First-principles data

rock salt cadmium oxide, germanium-for-cadmium substitution, 1 of 16 replaced
functional: DFT-HSE06
DOS near EF (about ±0.4 eV): 0.055 states/eV per atom

molybdenum phosphide in No. 156, indium-for-molybdenum substitution, 1 of 18 replaced
functional: DFT-r2SCAN
DOS near EF (about ±0.4 eV): 0.373 states/eV per atom

pentamagnesium digallide in No. 15, zinc-for-gallium substitution, 1 of 8 replaced
functional: AM05
DOS near EF (about ±0.4 eV): 0.339 states/eV per atom

Al₃Hf₂W in No. 166, tin-for-aluminum substitution, 1 of 12 replaced
functional: rev-vdW-DF2
DOS near EF (about ±0.4 eV): 0.626 states/eV per atom

Sr2Ir3AuGa4 in C222, Pb substituting for Ga (site 1 of 3), 1 in 12
functional: DFT-HSE06
DOS near EF (about ±0.4 eV): 0.376 states/eV per atom

Pt₄Se₁₀Sn in No. 164, sulfur-for-selenium substitution (site 5 of 5), S doping level: 10%
functional: rSCAN
DOS near EF (about ±0.4 eV): 0.170 states/eV per atom

Co₂HfSc in No. 123, neutral hafnium vacancy, 32-atom supercell
functional: r2SCAN+rVV10
DOS near EF (about ±0.4 eV): 0.481 states/eV per atom
DOS spin polarization near EF: 10.41 %
net μ_spin per cell: 6.67 Bohr magnetons
largest local spin magnetic moment μ_spin: 1.144 Bohr magnetons

As₈Pd₃Rh in No. 148
functional: DFT-HSE06
DOS near EF (about ±0.4 eV): 0.249 states/eV per atom

CaS₂Sc in No. 166
functional: TPSS
DOS near EF (about ±0.4 eV): 0.412 states/eV per atom

InMg₉Sn₂ in No. 123
functional: DFT-r2SCAN
DOS near EF (about ±0.4 eV): 0.362 states/eV per atom

AuPd₃Te₈ in No. 12
functional: DFT-HSE06
DOS near EF (about ±0.4 eV): 0.400 states/eV per atom

Nb₂Pd₃ in No. 69
functional: MS-B86bl
DOS near EF (about ±0.4 eV): 0.722 states/eV per atom